First-principles data

Compound & Space group & Case & Theory & Remark & Result \\
\hline
a 5-atom Ta cluster on graphene & - & lowest flat-lying form & r2SCAN+rVV10 & - & shortest intracluster Ta–Ta distance 2.44 Å; d_min(C_surf) 2.18 Å; Bader charge transfer from the cluster to the support (positive when the cluster loses electrons) 2.44 e; net spin magnetisation of the cluster by Hirshfeld partitioning 2.5 Bohr magnetons; cluster adhesion energy referenced to the unrelaxed gas-phase cluster in its supported shape (positive means bound) 4.66 eV \\
reaction Ru(tmm)(CO)3* → Ru(CH2C(CH)CH2)(CO)3* + H* on Ru(0001) precovered with 5.0 O per nm² & - & 1.59 nm² cell, tmm: trimethylenemethane & rev-vdW-DF2 & this method missed its lab check on clean surfaces' barriers & activation barrier relative to the adsorbed reactant 0.32 eV; apparent activation energy relative to the gas-phase reactant -2.26 eV; transition-state energy relative to that on the clean surface, both referenced to the gas phase 0.78 eV \\
an adlayer of atomic H on Al/Ru-terminated RuAl(110) & - & 1.01 nm² cell & harmonic free energies on rev-vdW-DF2 & not checked against measurements; rough, and ignores reactions & equilibrium areal density of the adsorbate at 200 °C and a H2 pressure of 10 Pa 7.9 per nm²; equilibrium areal density of the adsorbate at 300 °C and a H2 pressure of 10 Pa 7.9 per nm²; equilibrium areal density of the adsorbate at 400 °C and a H2 pressure of 10 Pa 7.9 per nm² \\
gaseous PCl2(NHtBu) & - & name: (tert-butylamino)dichlorophosphine & B2GP-PLYP-D3(BJ)//ωB97X-D3(BJ) & not checked against measurements & vertical IE 9.46 eV; electron affinity (adiabatic, anion in loosely held pieces) 1.11 eV; vertical detachment energy of the anion (weakly bound fragments) 3.84 eV \\
gas-phase dissociative electron attachment e⁻ + BCl2(NMe2) → BCl2 + NMe2⁻ & - & - & PBE0-D3(BJ)//ωB97X-D3(BJ) & not checked against measurements & thermochemical threshold at 0 K 4.79 eV \\
MeNH2 adsorbed on bare monoclinic ZrO2(-111) & - & intact molecule, surface coverage 0.75 nm^-2 & RPBE-D3//r2SCAN+rVV10 & - & adsorption energy (negative if bound) -1.32 eV \\
gas-phase reaction SiH3(SiMe3) → SiH2 + SiHMe3 & - & - & ωB97M(2)//PBE0-D3(BJ) & - & ΔH_rxn at 298 K 218.6 kJ/mol \\
gaseous SiH3I & - & name: iodosilane & ωB97M-V//ωB97X-D3(BJ) & - & I 5p weight in the hole orbital created by vertical ionization 93 %; H 1s weight in the hole orbital created by vertical ionization 7 %; r_rms (ionized orbital, vertical ionization) 1.6 Å \\
SiO2(101) (α-cristobalite, 4.9 single silanols/nm²) & - & reaction O-H* + Si2Cl6 → O-SiCl3* + SiHCl3 (first ligand exchange; SiCl3 = trichlorosilyl), 1.63 nm² surface cell & transition-state theory on rev-vdW-DF2//r2SCAN+rVV10 & r2SCAN+rVV10 missed its lab check on barriers; a higher saddle may lie on the way & log10(k/s⁻¹) from the adsorbed state at 300 °C -0.3; log10(k/s⁻¹) from the adsorbed state at 400 °C 1.5 \\
In-Ga-Zn oxide (amorphous, 2:1:2 metal atomic ratio) & - & O atom (bonded to 2 Ga and 1 Zn; 2.85 Å from the defect) at an O vacancy holding one H (charge +1; as H on metal; the missing O was bonded to 2 Ga and 1 Zn; nearest metals Ga at 1.8 Å, Zn at 2.1 Å, Ga at 2.3 Å, Zn at 2.9 Å and In at 3.2 Å) & LAK on r2SCAN geometries & such values missed their lab check; a learned potential made the glass & nuclear quadrupole coupling constant C_Q of ¹⁷O 5.26 MHz \\
tetragonal (P42/nmc) Hf0.5Zr0.5O2 with Ti on 6.25% of the cation sites & - & clamped to the polar phase's (111) plane at 0% biaxial strain, in its own lowest orientation, one quasi-random Hf15Zr15Ti2O64 cell & r2SCAN+rVV10 & - & volume/cation 33.39 Å^3; mean biaxial stress (tension positive) 0.3 GPa \\
ML CuInP2S6 (CuInP2S6 prototype) & - & -2% isotropic in-plane strain, structural relaxation from a polar state, polarization directed upward & PBEsol with spin-orbit coupling & not checked against measurements & zone-center VBM energy with the top-side vacuum level set to zero -5.644 eV; conduction band minimum at Γ relative to the top vacuum level -3.850 eV \\
the gas-phase dissociation BMeBr → BMe + Br & - & - & B2GP-PLYP-D3(BJ)//ωB97X-D3(BJ) & not checked against measurements & bond strength (BDE, 0 K) 3.35 eV \\
cubic IrAl & Pm-3m, No. 221 & free-standing 0.78 nm thick (111) film, conduction along [1-21] at 300 K, 9 layers of atoms, each face ending in aluminum & RPBE on rescaled r2SCAN geometries & not checked against measurements & width-normalised Sharvin conductance G_Sh/W 5.81 G₀/nm; ballistic conductance per unit cross-sectional area 0.572 ×10¹⁵ S/m²; ballistic conductance per unit area normalised by its bulk value 1.75; conductivity normalised by its bulk value at the same constant τ 1.52 \\
nitrogen substituting for oxygen in amorphous indium gallium zinc oxide (In:Ga:Zn = 4:1:1) & - & O site originally coordinated by Ga (2.07 Å) and three In (2.18, 2.19 and 2.20 Å) & HISS & a learned potential made the glass; not checked against measurements, and a related check on crystals missed; a single hole may be bound too weakly; one site in one model & donor level (+/0) below E_c 0.95 eV; acceptor level (0/-) below E_c 0.61 eV; donor level (+/0) above E_v 2.14 eV; acceptor level (0/-) above E_v 2.48 eV \\
otherwise H-covered Si(110) & - & reaction Si4H10(g) → Si2H5* + Si2H5* (dissociative adsorption) at two bonded surface atoms (bare Si and bare Si), 1.25 nm² cell & transition-state theory on HSE06-D3(BJ)//r2SCAN+rVV10 with a ωB97M-V cluster correction & r2SCAN+rVV10 missed its lab check on barriers; a lower path may exist; crowded by its periodic images & log10(k/s⁻¹) from the adsorbed state at 400 °C 7.6; log10(k/s⁻¹) from the adsorbed state at 600 °C 8.8; log10(k/s⁻¹) from the adsorbed state at 800 °C 9.6; log10(k/s⁻¹) from the adsorbed state at 1000 °C 10.1 \\
V_O near the Al2O3/Ge(001) interface & - & 3.5 Å into the amorphous Al2O3 from interface 1, the upper (001) face of Ge against Al2O3, at a site bonded to 3 Al, Fermi level at the VBM of Ge, against O2 molecules & HSE & one site in one model; includes a wider rearrangement of the stack; not converged with the cell's size; a lower structure may be missing; not checked against measurements & ΔE_f, charge state +2 3.38 eV \\
Cu2O(100) with 5.6 bridging OH/nm² (model of native copper oxide) & - & reaction EtOH → OEt* + H* (by O-H scission; EtOH = ethanol), 1.43 nm² surface unit cell & optB88-vdW//r2SCAN+rVV10 & not checked against measurements & ΔE_r for forming the adsorbed products from the non-interacting reactants, with the surface annealed -0.79 eV \\
Cu6 cluster adsorbed on the bare theta-TaN(0001) surface with Ta termination & - & most stable cluster geometry obtained, surface reaction not included & GGA-PBEsol & the same calculation in r2SCAN+rVV10 missed its lab check; a larger cell may hold a lower, longer shape & average adatom–adatom binding energy per atom of the cluster, isolated-adatom reference (positive = attractive) 0.24 eV; ΔE for detaching one adatom to infinite separation on the surface 0.32 eV; energy per metal atom referenced to the bulk phase of the metal -0.25 eV; average binding energy per atom of the supported cluster, free-atom reference (positive = bound) 4.33 eV; energy to split into supported clusters of 4 and 2 atoms 0.52 eV; energy to split into supported clusters of 3 and 3 atoms 0.49 eV \\
amorphous organosilicate dielectric (SiCOH) averaging 0.33 methyl groups per silicon atom (simulated as Si30C10O55H30) & - & reaction Si-O + HF → Si-F + H-O of one molecule with one Si-O bond, one representative site, d(Si–O) = 1.61 Å, ∠Si–O–Si = 132°, attacked Si bound to 4 O, leaving O to 2 Si & r2SCAN+rVV10 & the glass is a bond-switching model; the highest of 2 saddles & ZPE correction to the barrier measured from the separated reactants (free gas and empty glass) 0.00 eV \\
reaction cyclo[CCCHCHCH]* → CCHCHCHC* on Mo/Si-terminated tetragonal MoSi2(110) & - & - & harmonic transition-state theory on r2SCAN+rVV10//rev-vdW-DF2 & the same calculation in rev-vdW-DF2 missed its lab check on barriers; a much lower path may exist & log₁₀ of the forward rate constant k_f (s⁻¹) at 200 °C -7.3; log₁₀ of the forward rate constant k_f (s⁻¹) at 300 °C -3.4; log₁₀ of the forward rate constant k_f (s⁻¹) at 400 °C -0.7; decadic logarithm of the backward rate coefficient in s⁻¹ at 300 °C -0.8 \\
P-doped Σ3 (110) twist grain boundary of bcc Mo & - & replacing Mo, 4.75 solute atoms per nm² & LAK + Landauer transport & the same calculation in r2SCAN missed its lab check on pure metals' clean boundaries; the solute changed the boundary's structure; may not be converged & RA_doped − RA_clean 0.216 fΩ m²; areal resistance 1.01 fΩ m²; average electron reflection coefficient 52.8 %; area-normalised Landauer conductance, G/A 0.5244 ×10¹⁵ S/m² \\
gas-phase dissociative ionization e⁻ + AlH2(NHtBu) → AlH2⁺ + NHtBu + 2 e⁻ & - & - & B2GP-PLYP-D3(BJ)//ωB97X-D3(BJ) & not checked against measurements & thermochemical threshold at 0 K 11.43 eV \\
surface decomposition of SiBr2N(CH3)2* to SiBrN(CH3)2* + Br* on the Si termination of TaSi2(10-12) & - & - & rev-vdW-DF2 & - & TS Si···Br distance (bond cleavage) 2.90 Å; magnitude of the imaginary vibrational wavenumber at the saddle point, slab kept rigid 57 1/cm; q_Bader(ads) at the TS -0.74 e; ΔE_ZPE‡ for the forward reaction -0.02 eV \\
a 2-atom Rh cluster on TiN(111), with a full layer of NH in the places of the next N & - & lowest form found, unreacted with the surface & r2SCAN+rVV10 & this method missed its lab check; rests on an intact structure that is metastable against reacting with the surface; an idealized termination; the flat form isn't level & average adatom–adatom binding energy per atom of the cluster, isolated-adatom reference (positive = attractive) 0.13 eV; ΔE for detaching one adatom to infinite separation on the surface 0.26 eV; energy per metal atom referenced to the bulk phase of the metal 3.38 eV; average binding energy per atom of the supported cluster, free-atom reference (positive = bound) 2.41 eV \\
interstitial carbon close to the interface of SiO2 with the (1-100) face of 4H-SiC & - & 0.2 Å into the 4H-SiC from interface 1, bonded to 1 C + 1 O at charge +2, bonded to 1 C + 1 O + 1 Si at charge -4 & HSE & one site in one model; its depth differs with its charge & net spin polarization N↑ − N↓ in charge state +1 1 Bohr magnetons; d_min of the C atom (bond to O, q = +1) 1.173 Å; q_IAO(C), charge state +1 0.26 e; largest Hirshfeld-projected spin on any one atom, an O atom, charge state +1 0.31 Bohr magnetons \\
tetragonal SrAg2Si2 & I4/mmm, No. 139 & (101) surface orientation, [010] transport direction, no grain boundaries, purely diffuse surface scattering & r2SCAN + a Boltzmann size-effect model & not checked against measurements; its bulk resistivity comes from a calculation that missed its lab check & resistivity at 295 K for a film thickness of 5 nm 29.2 micro-ohm cm; resistivity at 295 K for a film thickness of 10 nm 20.6 micro-ohm cm; resistivity at 295 K for a film thickness of 20 nm 16.0 micro-ohm cm \\
a 4-atom Co cluster on Pt(111) & - & lowest form found, unreacted with the surface & RPBE & the same calculation in r2SCAN+rVV10 missed its lab check & average adatom–adatom binding energy per atom of the cluster, isolated-adatom reference (positive = attractive) 0.28 eV; ΔE for detaching one adatom to infinite separation on the surface 0.38 eV; energy per metal atom referenced to the bulk phase of the metal 0.66 eV; average binding energy per atom of the supported cluster, free-atom reference (positive = bound) 3.69 eV; energy to split into supported clusters of 2 and 2 atoms 0.89 eV \\
polar dissociation of an isolated Rh(C2H4)2 molecule to Rh(C2H4)⁻ and C2H4⁺ by electron impact & - & - & PBE0-D3(BJ)//ωB97X-D3(BJ) & not checked against measurements & thermochemical threshold at 0 K 11.26 eV \\
one Li adatom on unsupported graphene with a four-atom hole (a C and its three first neighbours) whose 6 dangling bonds are each passivated by one H & - & - & r2SCAN+rVV10 & not checked against measurements & penetration barrier through the sheet from the landing site 0.64 eV \\
amorphous Si3N4 with 4.3×10¹⁴ cm⁻² NH2 and 4.3×10¹⁴ cm⁻² NH & - & reaction Ru(PhEt)(Et-chd) → Ru(PhEt)* + Et-chd (Ru(PhEt)(Et-chd) = (1-ethyl-1,4-cyclohexadiene)(ethylbenzene)ruthenium) at a full inhibitor layer of acetylacetone (enol) (bound by Hacac + NH2* → C5H7O2* + NH3; 3.4 per nm²), 1.16 nm² surface unit cell & r2SCAN+rVV10 & not checked against measurements; crowded by its periodic images; from a constrained structure, not a true saddle; its edge-sharing tetrahedra may be unusually reactive; one patch of a glass that a learned potential made; the slab has a lower form & transition-state energy relative to the adsorbed state 5.65 eV \\
amorphous InGaZnO4 quenched at 3 K/ps & - & In atom (bonded to 6 O at 2.09 to 2.32 Å), defect-free, melt-quenched sample 5 & r2SCAN with semicore states & such values missed their lab check, which had only other elements; a learned potential made the glass & C_Q(¹¹⁵In) 158 MHz \\